* CaMnCl6 in R3: r2SCAN+U volume 27.0 Å³/atom
* MgHgTe2 in P-4m2: HSE06 volume 34.5 Å³/atom